First-principles data

With HSE06//r2SCAN+rVV10, we obtain for the reaction HCl(g) → HCl(surface, split or whole) on HCl/wz-ZnO(101̄0) adsorption system (6.0 molecules nm⁻², initially bare surface) (cell area 1.34 nm²) (remark: not checked against measurements) an integral reaction energy at this coverage, averaged from zero coverage of -1.77 eV and an average reaction energy from 4.5 per nm² to this coverage of -0.98 eV.

Calculations on the reaction 1/2 S2(g) → S(surface) on initially bare Al(111), after adsorbing 1.2 S per nm² (0.83 nm² cell) with rev-vdW-DF2//r2SCAN+rVV10 (remark: r2SCAN+rVV10 missed its lab check) yield an integral reaction energy at this coverage, averaged from zero coverage of -2.60 eV.

Calculations on the reaction H2S(g) → S(surface) + H2(g) on initially bare Ir(111), after adsorbing 11.8 S per nm² (0.76 nm² cell) with rev-vdW-DF2//r2SCAN+rVV10 (remark: r2SCAN+rVV10 missed its lab check; a rebuilt layer, which a real surface needn't reach) yield an integral reaction energy at this coverage, averaged from zero coverage of -1.01 eV.

With HSE06//r2SCAN+rVV10, we obtain for the reaction 1/2 F2(g) → F(surface) on Ge(100)-p(2×2) + 1.6 F/nm², adsorbed on the bare buckled-dimer surface (cell area 1.28 nm²) (remark: r2SCAN+rVV10 missed its lab check on metals) an integral reaction energy at this coverage, averaged from zero coverage of -3.71 eV.

With rev-vdW-DF2//r2SCAN+rVV10, we obtain for the reaction H(g) → H(surface) on initially bare Ni(110), after adsorbing 2.9 H per nm² (0.68 nm² cell) (remark: r2SCAN+rVV10 missed its lab check; its electronic state is in doubt) an integral reaction energy at this coverage, averaged from zero coverage of -2.84 eV.

With RPBE//r2SCAN+rVV10, we obtain for the reaction H(surface) + HCl(g) → Cl(surface) + H2(g) on Si(111), with one H on each top Si atom, after replacing 5.2 H per nm² by Cl (1.15 nm² cell) (remark: r2SCAN+rVV10 missed its lab check on metals) an integral reaction energy at this coverage, averaged from zero coverage of -0.58 eV and an average reaction energy from 2.6 per nm² to this coverage of -0.51 eV.

With RPBE//r2SCAN+rVV10, we obtain for the reaction 1/2 Cl2(g) → Cl(surface) on Cl/Cu(100) with 3.9 Cl atoms nm⁻² adsorbed on the originally clean surface (cell area 1.01 nm²) (remark: r2SCAN+rVV10 missed its lab check) an integral reaction energy at this coverage, averaged from zero coverage of -1.66 eV and an average reaction energy from 1.0 per nm² to this coverage of -1.67 eV.

Calculations on the reaction HF(g) → HF(surface, split or whole) on HF-treated TiO₂ anatase (101) (bare before treatment, 1.7 HF/nm² adsorbed) (cell area 1.16 nm²) with RPBE//r2SCAN+rVV10 (remark: not checked against measurements) yield an integral reaction energy at this coverage, averaged from zero coverage of -0.73 eV and an average reaction energy from 0.9 per nm² to this coverage of -0.76 eV.

Calculations on the reaction HCl(g) → HCl(surface, split or whole) on HCl/a-HfO₂ (coverage 2.5 nm⁻², clean starting surface) (cell area 1.20 nm²) with r2SCAN+rVV10 (remark: not checked against measurements; a rebuilt layer, which a real surface needn't reach; one patch of a glass that a learned potential made) yield an integral reaction energy at this coverage, averaged from zero coverage of -2.10 eV and an average reaction energy from 0.8 per nm² to this coverage of -1.78 eV.

With rev-vdW-DF2//r2SCAN+rVV10, we obtain for the reaction H(surface) + HF(g) → F(surface) + H2(g) on Si₀.₅Ge₀.₅(100)-2×1 with one H per dimer atom, post-replacement of 0.8 H/nm² with F (cell area 1.23 nm²) (remark: r2SCAN+rVV10 missed its lab check on metals; one random arrangement of the alloy) an integral reaction energy at this coverage, averaged from zero coverage of -0.99 eV.

Calculations on the reaction HBr(g) → HBr(surface, split or whole) on surface obtained by adsorbing 5.1 HBr per nm² on the bare (111) face of bixbyite-structured In₂O₃ (cell area 1.78 nm²) with RPBE//r2SCAN+rVV10 (remark: not checked against measurements; a rebuilt layer, which a real surface needn't reach) yield an integral reaction energy at this coverage, averaged from zero coverage of -1.24 eV and an average reaction energy from 3.4 per nm² to this coverage of -0.88 eV.

Calculations on the reaction HCl(g) → HCl(surface, split or whole) on 2.7 nm⁻² HCl adsorbed on β-Si₃N₄(0001) with 6.0 nm⁻² NH₂ and 6.0 nm⁻² NH (cell area 1.50 nm²) with r2SCAN+rVV10 (remark: not checked against measurements) yield an integral reaction energy at this coverage, averaged from zero coverage of -1.21 eV and an average reaction energy from 1.3 per nm² to this coverage of -1.27 eV.

Calculations on the reaction NH2(surface) + 1/2 F2(g) → F(surface) + 1/2 N2(g) + H2(g) on AlN(0001), with NH2 on three in four of the top Al atoms and NH3 on the rest, after replacing 1.0 NH2 per nm² by F (1.00 nm² cell) with HSE06//r2SCAN+rVV10 (remark: not checked against measurements; the polar slab has an unscreened field) yield an integral reaction energy at this coverage, averaged from zero coverage of -3.55 eV.

With rev-vdW-DF2//r2SCAN+rVV10, we obtain for the reaction HCl(g) → HCl(surface, split or whole) on hydroxylated α-Al₂O₃(0001) (15.3 nm⁻² bridging OH) with 0.7 nm⁻² adsorbed HCl (cell area 1.37 nm²) (remark: not checked against measurements) an integral reaction energy at this coverage, averaged from zero coverage of -0.97 eV.

Calculations on the reaction H2O(g) → O(surface) + H2(g) on O/Pt(111) with 7.5 O atoms nm⁻² adsorbed on the originally clean surface (cell area 0.80 nm²) with RPBE//r2SCAN+rVV10 (remark: r2SCAN+rVV10 missed its lab check; a rebuilt layer, which a real surface needn't reach; r2SCAN+rVV10's magnetism here may be an artefact) yield an integral reaction energy at this coverage, averaged from zero coverage of 1.75 eV.

With RPBE//r2SCAN+rVV10, we obtain for the reaction HBr(g) → Br(surface) + 1/2 H2(g) on RuAl (110) surface, bare before adsorption, with 16.0 × 10¹⁴ Br atoms/cm² adsorbed (cell area 1.00 nm²) (remark: r2SCAN+rVV10 missed its lab check; a rebuilt layer, which a real surface needn't reach; r2SCAN+rVV10's magnetism here may be an artefact) an integral reaction energy at this coverage, averaged from zero coverage of -0.37 eV.